Q: What does PBE0-D3(BJ)/SMD//B3LYP-D4 give for the hydrolysis of the Si-Si bond in SiH2(SiH3)-SiH3 (a cluster model of silicon) in aqueous solution (neat H₂O, 3 added explicit H₂O, direct route other than the lowest-lying one located, no intermediate adduct) (remark: this method missed its lab check)?
A: The Gibbs energy barrier at 25 °C (largest rise from the reactants or any minimum reached first) is 137.6 kJ/mol.

Task: estimate the optB88-vdW//rev-vdW-DF2 result for CH3C(O)CHC(CH2)O* + O* → CH2C(O)CHC(CH2)O* + OH* on Co(0001) (remark: the same calculation in rev-vdW-DF2 missed its lab check; the barrier may be too low, as DFT didn't follow the whole path).
Answer: activation barrier from the separately adsorbed reactants 0.99 eV

Q: What does HSE06+rVV10 on r²SCAN+rVV10 geometries give for free-standing monolayer 1H-MoS2 with a 21.8°, Mo-Mo-bonded 5-7 tilt boundary and one adsorbed Sb atom (remark: the same calculation in r2SCAN+rVV10 missed its lab check; the saddle is unconfirmed)?
A: The energy relative to the free atom (at the transition state for passing through) is -0.55 eV and the energy relative to an adatom on the pristine sheet (at the transition state for passing through) is -0.25 eV.

Q: What does HSE06 on r²SCAN geometries give for a Ga atom (neighbours O at 1.80, 1.83 and 1.90 Å; H at 1.58 Å; nearest metal In at 2.95 Å; 1.58 Å from the defect) at an O vacancy holding one H (charge +1; as H on metal; the missing O was bonded to 2 In and 1 Ga; nearest metals Ga at 1.9 Å, In at 2.1 Å, In at 2.5 Å, Ga at 3.5 Å and In at 3.5 Å) in a-InGaZnO4 cooled at a rate of 270 × 10¹² K/s (remark: such values missed their lab check; a learned potential made the glass)?
A: The quadrupole coupling C_Q of ⁷¹Ga is 26.4 MHz and the field-gradient asymmetry η is 0.39.

Task: estimate the r²SCAN ΔSCF on r²SCAN+rVV10 geometries result for an N atom (bonded to O of the surface) of reacted NF3 (split into NO (with O from the slab, with no bond to the surface) and 3 × F (on Ir)) on Ir(111)-(2×2) with 0.25 ML of O in fcc sites (adsorption density 0.98 nm⁻²) (remark: not checked against measurements; other products may be lower).
Answer: core-level N 1s binding-energy shift (relative to N bonded to 3 F in gaseous NF3, after adding the adsorbate-free surface's work function) -7.71 eV, initial-state part of the N 1s shift (relative to N bonded to 3 F in gaseous NF3, after adding the adsorbate-free surface's work function) -0.91 eV and final-state (screening) part of the N 1s shift (relative to N bonded to 3 F in gaseous NF3, after adding the adsorbate-free surface's work function) -6.80 eV

Q: What does B2GP-PLYP-D3(BJ)//ωB97X-D3(BJ) give for gaseous Al(O)H (name: hydridooxoaluminium) (remark: not checked against measurements)?
A: The vertical ionization energy is 10.05 eV, the adiabatic ionization energy is 9.82 eV, the adiabatic electron affinity is 0.94 eV and the anion vertical detachment energy is 1.56 eV.

Q: What does PBEsol ΔSCF on r²SCAN geometries give for C on B's site in h-BN in P63/mmc (at the measured lattice, charge +1, atom: B with 3 N at 1.42 to 1.49 Å, 2.5 Å from the defect) (remark: such values missed their lab check, which had only other elements)?
A: The core-level B 1s binding-energy shift (relative to the perfect crystal) is 1.35 eV.

Q: What does ωB97M-V//ωB97X-D3(BJ) give for the gas-phase protolysis Ir(acac)3 + HCl → Ir(acac)2Cl + Hacac (Hacac: acetylacetone (enol), acac: acetylacetonate) (remark: this method missed its lab check on transition metals' reaction enthalpies)?
A: The reaction enthalpy at 298 K is 102.1 kJ/mol, the Gibbs energy of reaction at 100 °C and 1 bar is 78.3 kJ/mol, the Gibbs energy of reaction at 200 °C and 1 bar is 71.4 kJ/mol, the Gibbs energy of reaction at 300 °C and 1 bar is 64.5 kJ/mol and the Gibbs energy of reaction at 400 °C and 1 bar is 57.6 kJ/mol.